Calculated properties

Crystal; Space group; System; Functional; Remark; Result
Na3Cd2AsO6; C2/m; Cd vacancy; HSE06 hybrid DFT; -; "(−/2−) CTL above the VBM 1.25 eV; (−/2−) CTL below the CBM 1.72 eV"
hexagonal divanadium nitride; -; isolated S impurity; r2SCAN meta-GGA; it replaces N; "dissolution enthalpy under solute-saturated conditions 2.60 eV; ΔV 10.7 Å³ per solute atom"
In2Mg3Se6(11-20) surface; R3; MgSe-terminated, with Mg2Se2 beneath, from the bulk band edges; r²SCAN+rVV10; -; electron affinity (EA) 4.37 eV
Mo0.857W0.143Se2; R3m; statistically disordered mixed crystal; r²SCAN+rVV10; -; average volume per atom 20.7 Å³ per atom